First-principles data

## Cu2Ni3Sn2 in C2/m, monoclinic
HSE12s results
calculated E_gap: 0.00 eV